Calculated properties

| crystal | space group | theory | V/N [Å³ per atom] |
|---|---|---|---|
| TiSi2O6 | C2/c | r2SCAN | 11.7 |